Calculated properties

At the DFT (r2SCAN) level, CrCmPoO6 in P-31c shows a ⟨q_Bader⟩(Cr) of 1.95 e, a mean net Bader charge per curium atom of 2.27 e, a ⟨q_Bader⟩(Po) of 2.83 e and a ⟨q_Bader⟩(O) of -1.18 e.